With PBE0, we obtain for ScInGaAlAs4 (space group #6) (at 1 gigapascals) a theoretical direct band gap of 2.101 eV.
With r²SCAN, we obtain for LiCo2IO6 (space group #146) (-0.75% equibiaxial strain in (10-10)) an atomic volume of 9.7 Å3/atom.
With rMS-RPBEl, we obtain for Fe3Al5 (space group #123) a formation energy from the elements of -0.33 eV atom⁻¹.
With r²SCAN, we obtain for Ir3AlB (space group #166) (constrained to the Ir3InB lattice) a mean nearest-neighbour (NN) spacing of 2.245 Å and a mean Al-site bond distance (CN = 10) of 2.834 Å.
Calculations on CFN (space group #107) (at 4 gigapascals) with r²SCAN+D3(BJ) yield a theoretical energy gap of 6.42 eV.
Calculations on Ba3SrNi4O8 (space group #44) (uniaxial strain ∥ [001]: +1%, transverse dimensions constant) with GGA-PBEsol (remark: doubtful: the gap is so narrow that the bands may be inverted) yield a harmonic mean of the directional hole effective masses of 1.149 m0.
Calculations on NiPd3Ge4 (space group #6) with SOGGA11 yield a theoretical energy gap of 0.00 eV.
Calculations on ZrTa3Al2 (space group #42) with r²SCAN yield an atomic volume of 17.9 Å3/atom.